PdAu8, (110) slab, roughly 12 Å in thickness, corresponding to a {100} face of the cubic parent by SOGGA => calculated band gap 0.0 eV
BaRh2B2 (I4/mmm) by HISS+SOC => calculated band gap 0.0 eV